Q: What does harmonic transition-state theory on optB88-vdW//rev-vdW-DF2 give for the surface reaction MoO(NH2)Cl(ads) → MoOCl(ads) + NH2(ads) on Mo/N-terminated β-Mo2N(001) (remark: the same calculation in rev-vdW-DF2 missed its lab check on barriers)?
A: The 200 °C forward rate constant, log10(k/s⁻¹) is 6.7, the 300 °C forward rate constant, log10(k/s⁻¹) is 7.8, the 400 °C forward rate constant, log10(k/s⁻¹) is 8.6 and the log10 kb (s⁻¹ per site, unit coverages) at 300 °C is 8.0.

Task: estimate the harmonic transition-state theory on r2SCAN+rVV10//rev-vdW-DF2 result for the surface reaction IrF2(ads) + H(ads) → IrF(ads) + HF(ads) on Ir(211) (remark: the same calculation in rev-vdW-DF2 missed its lab check on barriers).
Answer: log10 of the forward rate constant in s⁻¹ at 200 °C, per site at unit coverages 4.0, log10 of the forward rate constant in s⁻¹ at 300 °C, per site at unit coverages 5.6, log10 of the forward rate constant in s⁻¹ at 400 °C, per site at unit coverages 6.8 and log10 kb (s⁻¹ per site, unit coverages) at 300 °C 7.0

Q: What does harmonic transition-state theory on RPBE//rev-vdW-DF2 give for the reaction Ru(chd)(CO)* → Ru(chd)* + CO* on Ru(10-15) (chd: 1,3-cyclohexadiene)?
A: The 200 °C forward rate constant, log10(k/s⁻¹) is 13.0, the 300 °C forward rate constant, log10(k/s⁻¹) is 13.1, the 400 °C forward rate constant, log10(k/s⁻¹) is 13.1 and the log10 kb (s⁻¹ per site, unit coverages) at 300 °C is 11.7.

Task: estimate the harmonic transition-state theory on RPBE//rev-vdW-DF2 result for WO(N(CH3)2)* decomposition to WO* and N(CH3)2* over W(110).
Answer: 200 °C forward rate constant, log10(k/s⁻¹) 0.2, 300 °C forward rate constant, log10(k/s⁻¹) 2.5, 400 °C forward rate constant, log10(k/s⁻¹) 4.0 and log10 kb (s⁻¹ per site, unit coverages) at 300 °C 9.6

Q: What does harmonic transition-state theory on optB88-vdW//rev-vdW-DF2 give for the reaction Mo(CH2CHCH2)* → Mo(CH2CCH2)* + H* on Mo(321) (remark: the same calculation in rev-vdW-DF2 missed its lab check on barriers)?
A: The 200 °C forward rate constant, log10(k/s⁻¹) is 5.3, the 300 °C forward rate constant, log10(k/s⁻¹) is 6.6, the 400 °C forward rate constant, log10(k/s⁻¹) is 7.6 and the log10 kb (s⁻¹ per site, unit coverages) at 300 °C is 4.1.

Task: estimate the harmonic transition-state theory on r2SCAN+rVV10//rev-vdW-DF2 result for the bond scission of adsorbed CH3NHCH that gives CH3NHC* and H* on copper (111) (remark: the same calculation in rev-vdW-DF2 missed its lab check on barriers).
Answer: 200 °C forward rate constant, log10(k/s⁻¹) 7.3, 300 °C forward rate constant, log10(k/s⁻¹) 8.2, 400 °C forward rate constant, log10(k/s⁻¹) 8.9 and log10 kb (s⁻¹ per site, unit coverages) at 300 °C 7.0

Task: estimate the harmonic transition-state theory on r2SCAN+rVV10//rev-vdW-DF2 result for the elementary step Ni(CH3N(CH3)CH2C(CH3)O)* ⟶ Ni* + CH3N(CH3)CH2C(CH3)O* on Al/Ni-terminated NiAl(110) (remark: the same calculation in rev-vdW-DF2 missed its lab check on barriers).
Answer: 200 °C forward rate constant, log10(k/s⁻¹) 0.2, 300 °C forward rate constant, log10(k/s⁻¹) 2.2, 400 °C forward rate constant, log10(k/s⁻¹) 3.6 and log10 kb (s⁻¹ per site, unit coverages) at 300 °C 7.1

Q: What does harmonic transition-state theory on optB88-vdW//rev-vdW-DF2 give for H2O* + Cl* → HCl* + OH* over Rh(111) at an Cl precoverage of 6.0 per nm² (slab area 1.01 × 10⁻¹⁴ cm² per cell) (remark: the same calculation in rev-vdW-DF2 missed its lab check on clean surfaces' barriers; the barrier may be too high, as the path starts above the reactants' lowest state)?
A: The log10 of the forward rate constant in s⁻¹ at 200 °C, per site at unit coverages is -0.8, the log10 of the forward rate constant in s⁻¹ at 300 °C, per site at unit coverages is 1.7, the log10 of the forward rate constant in s⁻¹ at 400 °C, per site at unit coverages is 3.4 and the log10 kb (s⁻¹ per site, unit coverages) at 300 °C is 11.8.

Task: estimate the harmonic transition-state theory on r2SCAN+rVV10//rev-vdW-DF2 result for the reaction Ti(CH2)(CH3)Cp2* → Ti(CH3)Cp2* + CH2* on Si-terminated C54-TiSi2(111) (remark: the same calculation in rev-vdW-DF2 missed its lab check on barriers).
Answer: 200 °C forward rate constant, log10(k/s⁻¹) 3.9, 300 °C forward rate constant, log10(k/s⁻¹) 5.5, 400 °C forward rate constant, log10(k/s⁻¹) 6.5 and log10 kb (s⁻¹ per site, unit coverages) at 300 °C 6.5

Q: What does harmonic transition-state theory on rev-vdW-DF2 give for CHCHCCHCH(ads) → CHCHC(ads) + C2H2(ads) on Al-terminated theta-CuAl2(001) (remark: this method missed its lab check on barriers; a much lower path may exist)?
A: The 200 °C forward rate constant, log10(k/s⁻¹) is -1.5, the 300 °C forward rate constant, log10(k/s⁻¹) is 1.0, the 400 °C forward rate constant, log10(k/s⁻¹) is 2.8 and the log10 kb (s⁻¹ per site, unit coverages) at 300 °C is 5.9.

Q: What does harmonic transition-state theory on optB88-vdW//rev-vdW-DF2 give for the reaction TaH3Cp2* → TaH3(Cp)* + (Cp)* on Si-terminated TaSi2(10-12) (remark: the same calculation in rev-vdW-DF2 missed its lab check on barriers; it probably has a faster way to split; DFT didn't follow the whole path)?
A: The 200 °C forward rate constant, log10(k/s⁻¹) is 4.0, the 300 °C forward rate constant, log10(k/s⁻¹) is 5.6, the 400 °C forward rate constant, log10(k/s⁻¹) is 6.7 and the log10 of the reaction probability per incident gas molecule at 300 °C is -0.3.

Q: What does harmonic transition-state theory on rev-vdW-DF2 give for the bond-breaking step that turns adsorbed SiClN(CH3)2 into adsorbed SiN(CH3)2 plus chlorine adatom on Ni/Si-terminated NiSi(111) (remark: this method missed its lab check on barriers; the surface itself rearranges)?
A: The 200 °C forward rate constant, log10(k/s⁻¹) is 6.2, the 300 °C forward rate constant, log10(k/s⁻¹) is 7.4 and the 400 °C forward rate constant, log10(k/s⁻¹) is 8.2.